Simulation summary

| compound | space group | case | method | remark | result | measured |
|---|---|---|---|---|---|---|
| YScInN3 | No. 107 | -3% biaxial strain in the (100) plane | PBE | - | lattice parameter c 13.74 Å; density 6.357 g/cc; mean NN distance 2.233 Å; shortest In nearest-neighbour distance 2.236 Å; first-shell In bond distance (max.) 2.430 Å; relative change in the (100) interplanar spacing 1.835 % | - |
| Mo3P | No. 121 | -0.8% uniaxial strain along [100] | PBEsol | - | lattice parameter c 4.812 Å; density 9.318 g/cc; mean NN distance 2.449 Å; shortest Mo nearest-neighbour distance 2.418 Å; first-shell Mo bond distance (max.) 3.178 Å; average lateral strain 0.283 % | unstrained Mo3P (α-V3S type, I-42m): a = 9.794, c = 4.827 Å, density = 9.07 g/cm³ (298 K) |
| LiF | No. 139 | - | rev-vdW-DF2 | doubtful | lattice parameter c 11.26 Å | - |
| RbKCl2 | No. 123 | +0.5% uniaxial strain along [100] | PBE | - | lattice parameter c 6.552 Å; density 2.300 g/cc; mean NN distance 3.276 Å; shortest K nearest-neighbour distance 3.276 Å; first-shell K bond distance (max.) 3.282 Å; average lateral strain -0.152 % | unstrained K0.5Rb0.5Cl (alloy, rock salt, Fm-3m): density = 2.434 g/cm³ (300 K, X-ray density) |
| Sr4SSe3 | R-3m | +1% uniaxial strain along [11-20] | PBE | - | lattice parameter c 43.13 Å; density 4.211 g/cc; mean NN distance 3.108 Å; shortest Sr nearest-neighbour distance 3.063 Å; first-shell Sr bond distance (max.) 3.147 Å; average lateral strain -0.254 % | - |
| PbSnS2 | No. 166 | +1.5% biaxial strain in the (11-20) plane | PBEsol | - | lattice parameter c 20.48 Å; density 6.441 g/cc; mean NN distance 2.900 Å; shortest S nearest-neighbour distance 2.883 Å; first-shell S bond distance (max.) 2.988 Å; relative change in the (11-20) interplanar spacing -1.119 % | unstrained PbSnS2 (teallite, Pnma): density = 6.4 g/cm³ |
| MgSnO2 | No. 99 | at 2 GPa | PBE+D3(BJ) | doubtful | lattice parameter c 4.282 Å | - |
| alpha-alane (AlH3) | - | -2.25% biaxial strain in the (10-10) plane | PBEsol | - | lattice parameter c 11.50 Å; density 1.625 g/cc; mean NN distance 1.712 Å; shortest Al nearest-neighbour distance 1.709 Å; first-shell Al bond distance (max.) 1.721 Å; relative change in the (10-10) interplanar spacing 0.595 % | unstrained AlH3 (R-3c): density = 1.48 g/cm³; unstrained AlH3 (hexagonal, R-3c): c = 11.81 Å |
| Ba2ZrTiO6 | No. 123 | +2% biaxial strain in the (100) plane | PBEsol | - | lattice parameter c 4.188 Å; density 6.055 g/cc; mean NN distance 2.186 Å; shortest Ba nearest-neighbour distance 2.842 Å; first-shell Ba bond distance (max.) 2.936 Å; relative change in the (100) interplanar spacing -1.236 % | - |
| Na4Mn4PAs3 | No. 99 | -0.8% biaxial strain in the (100) plane | PBEsol | - | lattice parameter c 13.84 Å; density 4.290 g/cc; mean NN distance 2.620 Å; shortest Na nearest-neighbour distance 3.001 Å; first-shell Na bond distance (max.) 3.475 Å; relative change in the (100) interplanar spacing 0.333 % | - |
| InAlO3 | R32 | -2.4% biaxial strain in the (10-10) plane | PBE | - | lattice parameter c 13.44 Å; density 5.942 g/cc; mean NN distance 1.960 Å; shortest Al nearest-neighbour distance 1.897 Å; first-shell Al bond distance (max.) 2.008 Å; relative change in the (10-10) interplanar spacing 2.099 % | - |
| rhombohedral RbGeI3 | No. 160 | +1.5% biaxial strain in the (10-10) plane | PBEsol | - | lattice parameter c 10.25 Å; density 4.463 g/cc; relative change in the (10-10) interplanar spacing -0.979 % | - |